oxygen vacancy (V_O) close to the interface between amorphous Al2O3 and amorphous InGaZn4O7 (distance to interface 2 = 1.4 Å, in a-InGaZn4O7, nearest neighbors 2 × In, 2 × Zn) was studied in hybrid DFT (HSE06) (remark: one site in one model; a metastable level; the glass itself may hold the carrier; this method missed its lab check; includes rebonding), where its vertical CTL (+1 → 0) referenced to the VBM of a-InGaZn4O7 equals 2.96 eV, its relaxation energy after the vertical transition from charge +1 to 0 equals 0.97 eV, its vertical CTL (0 → +1) referenced to the VBM of a-InGaZn4O7 equals 0.80 eV, its relaxation energy after the vertical transition from charge 0 to +1 equals 1.19 eV and its configuration-coordinate difference ΔQ between the +1 and 0 charge states equals 6.0 amu^½ Å.
Within hybrid DFT (HSE06), an O vacancy near the interface of amorphous HfO2 on amorphous InGaZn4O7 (3.1 Å into the amorphous HfO2 from interface 2, at a site bonded to 3 Hf + 1 Zn) (remark: one site in one model; one charge is only metastable; a nearby site is lower; a lower state of another sort isn't counted; not converged with the cell's size; a lower structure may be missing; this method missed its lab check; includes rebonding) is found to have a vertical CTL (+1 → +2) referenced to the VBM of a-InGaZn4O7 of 2.44 eV, a relaxation energy after the vertical transition from charge +1 to +2 of 1.60 eV and a configuration-coordinate difference ΔQ between the +2 and +1 charge states of 21.7 amu^½ Å.